Q: What does PBEsol give for a neutral interstitial O atom in Sc2PdCu intermetallic (Fm-3m) (supercell size: 32 atoms, reference: pure elements)?
A: The formation energy is -3.95 eV.

Task: estimate the r2SCAN result for BaNi2Ga2 intermetallic (I4/mmm).
Answer: density of states within about 0.2 eV of the Fermi level 0.610 states/eV per atom

Task: estimate the r2SCAN result for a sheet of cobalt bromide (CoBr2) (P-3m1) (4-layer stack).
Answer: ionization potential 6.63 eV

Q: What does GW (G0W0 from HSE06) give for In substituting for Al (site 2 of 2) in Ga4Al4PAs7 (R3) (1 out of 8)?
A: The calculated widest gap near the Fermi level is 0.411 eV and the calculated gap between filled and empty levels is 0.411 eV.